Fe5Co3Ni2 [P4/mmm], (111) surface by r²SCAN → surface energy 2.40 J/m2
PbCrO4 [Pnma], (101) surface, no spin by r²SCAN+rVV10 → surface energy 0.44 J/m2